Simulation summary

When a C atom (in C3H7O; bonded to 3 H and C; one of 2 alike) of reacted iPrOH (split into C3H7O (on Si) and H (on O)) on dried amorphous SiO2, with strained, exposed Si and 1.4 free OH per nm² (coverage 0.69 per nm²) is calculated with r²SCAN on r²SCAN+rVV10 geometries (remark: one small patch, and a learned potential made the glass; the surface is metastable, as it has a lower form; other products may be lower), the atoms-in-molecules (AIM) charge on C in the ground state is 0.05 e, the Bader charge on core-ionised C, counting the hole's positive charge is -1.11 e, the number of electrons gained by the adsorbate on core-hole formation from Bader analysis, which overestimates the charge transfer is 0.07 and the CLS_max − CLS_min for C 1s over like atoms (initial state) is 0.28 eV.